Calculated properties

Calculations on a (0 1 0)-oriented Ga5MnV surface (space group No. 65) with r2SCAN meta-GGA yield a work function of 4.57 eV.
With r2SCAN meta-GGA, we obtain for the (021) surface of ε1-Cu3Ge (space group Pmmn) a work function of 4.60 eV. Experiment gives Cu3Ge (Pmmn) a work function of 4.47 eV (epitaxial film on sapphire, average value, Kelvin probe force microscopy).
Calculations on ordered CdTe0.25Se0.75 (space group No. 25) with QSGW yield a least direct gap by QSGW of 1.89 eV.
With the study of a defect (r2SCAN, against HSE06's band edges), we obtain for interstitial Li in bixbyite In2O3 (space group Ia-3) a defect's formation energy in mid-gap, under the growth that favours it of -0.76 eV and an interstitial's formation energy in mid-gap, from its element of -2.40 eV.
With r2SCAN+rVV10, we obtain for a neutral Cu vacancy in AgCuCdSiTe4 (space group I-4) a change of the net moment by a vacancy of 0.00 μB.
With r2SCAN meta-GGA, we obtain for a (1 0 0)-oriented NiSiY2 surface (space group No. 11) (no spin) a work function of 3.00 eV.
With r2SCAN+rVV10, we obtain for Au2BaS4Sn (space group No. 20) a bulk modulus of 38 GPa.
With r2SCAN+rVV10, we obtain for Ca2InPd2 (space group No. 15) an energy of formation of -0.75 eV per atom.
With DD-r2SCANH, we obtain for Mg2Ti3O8 (space group P63mc) a calculated band gap of 5.15 eV.
With r2SCAN meta-GGA, we obtain for Bi2MnZr4 (space group No. 140) a shear modulus of 48 GPa and a Young's modulus of 118 GPa.
Calculations on a (0001)-oriented Cr2O8PbTl2 surface (space group No. 166) with r2SCAN+rVV10 (remark: the crystal distorts in a learned potential) yield a semilocal electron affinity of 3.79 eV and a semilocal ionisation energy of 5.93 eV.
With BEEF-vdW, on RPBE's structures, we obtain for a (0 1 1)-oriented Cu2Y surface (space group No. 74) an adsorption energy of O by BEEF-vdW of -2.41 eV.
With r2SCAN+rVV10, we obtain for the (010) surface of NaMnAsO4 (space group Pnma) (remark: about 0.7 eV less on a face of like energy) a semilocal electron affinity of 2.91 eV and a semilocal ionisation energy of 4.71 eV.
With r2SCAN meta-GGA, we obtain for MgNb2O6 (magnesium niobate) (space group No. 136) a density of 4.95 g/cm³, an energy above competing phases of 36 meV/atom and a cohesive energy of 6.47 eV/atom. In the lab, MgNb2O6 (columbite, Pbcn) shows a density of 5.04 g/cm³.
Calculations on Al3N4Ti (space group No. 221) with DFT (PBEsol) yield a density of 4.44 g/cm³, an energy above competing phases of 228 meV/atom and a states at Fermi level of 0.16 per eV per atom.
With r2SCAN+rVV10, we obtain for a (1 0 0)-oriented rock-salt neodymium monotelluride surface a surface energy of 0.52 J/m².